Computed values

We ran HSE12s on Au3In [Pmmn] (+1.5% biaxial strain in the (001) plane) and found that its calculated band gap is 0.0 eV. We ran HSE06 hybrid DFT on monoclinic HfO₂ [P2₁/c] and found that its calculated band gap is 5.6 eV. As measured, it has a band gap of 5.7 eV (monoclinic). We ran HSE06+D3(BJ) on Ti3S3Se2Te [R3] (+2.4% uniaxial strain along [0001]) and found that its calculated band gap is 0.0 eV. We ran PBEsol+SOC on triclinic ZnScGaSe₂STe [P1] and found that its calculated band gap is 1.5 eV. When tetragonal SnPtO₄ [I4₁md] is calculated with DD-r²SCANH, the calculated band gap is 2.8 eV. We ran DD-RSH-CAM on rhombohedral Cs₂TeN₂ [R3̄m] and found that its calculated band gap is 3.1 eV. We ran r2SCAN meta-GGA on orthorhombic Sn₃C₂Ge [Imm2] and found that its calculated band gap is 0.0 eV. When rhombohedral Ge₅Si₃ [R3m] (under uniaxial strain of +1.2% in the [112̄0] direction) is calculated with r2SCAN meta-GGA, the calculated band gap is 0.6 eV. When zinc-blende InSb (under uniaxial strain of +1.2% in the [001] direction) is calculated with BEEF-vdW, the calculated band gap is 0.0 eV. In experiments on unstrained InSb (cubic, F-43m), the band gap is 0.18 eV (300 K). When cubic ZnY₂O₄ [Fd3̄m] is calculated with DD-RSH-CAM+SOC, the calculated band gap is 5.8 eV. When hexagonal PdSn [P6₃/mmc] (lattice fixed to that of AuSn) is calculated with HSE06 hybrid DFT, the calculated band gap is 0.0 eV. In the lab, unstrained PdSn (B31, Pnma) shows a band gap of 0 eV (a metal, no gap). When BaYPt2 [Amm2] is calculated with HSE06 hybrid DFT, the calculated band gap is 0.0 eV. When orthorhombic Ga₅P₄As [Imm2] (lattice fixed to that of Al₅P₄As) is calculated with HSE06 hybrid DFT, the calculated band gap is 2.2 eV. Experiment gives unstrained GaP0.8As0.2 (alloy, F-43m) a band gap of 2.06 eV (polycrystal, indirect, photovoltaic and luminescence). When tetragonal Ti₄RuCu₃ [P4mm] is calculated with GGA-PBEsol, the calculated band gap is 0.0 eV. When Sc2HfWO [P4/mmm] is calculated with HSE06 hybrid DFT, the calculated band gap is 0.0 eV. We ran HSE06 hybrid DFT on tetragonal LaAu₂In₂ [I4/mmm] and found that its calculated band gap is 0.0 eV. When tetragonal YCuGa₅ [P4/mmm] is calculated with HSE06 hybrid DFT, the calculated band gap is 0.0 eV. We ran HSE06 hybrid DFT on hexagonal MoTe₂ (+2% strain along [112̄0], no Poisson relaxation) and found that its calculated band gap is 1.2 eV. Measurements on unstrained MoTe2 (2H, P63/mmc) find a band gap of 1.0 eV (indirect, bulk). We ran GGA-PBEsol on rock-salt CsBr and found that its calculated band gap is 4.3 eV. When CsBr (CsCl type, Pm-3m) is measured, the band gap is 7.3 eV (mostly low-temperature values). We ran DFT-LDA on tetragonal Li₂InGaTe₄ [I4̄] and found that its calculated band gap is 1.5 eV. We ran HSE06 hybrid DFT on La2PSb [P4/mmm] and found that its calculated band gap is 0.0 eV. When IrRuCu2Al4 [P3m1] is calculated with optB88-vdW, the calculated band gap is 0.0 eV. We ran HSE06 hybrid DFT on monoclinic KBiO₂ [C2/c] and found that its calculated band gap is 2.7 eV. We ran GGA-PBEsol on rhombohedral GaN [R3m] (biaxially strained by -1.6% in the (0001) plane) and found that its calculated band gap is 1.8 eV. Experimentally, unstrained GaN (phase not stated) has a band gap of 3.4 eV (direct, approximate).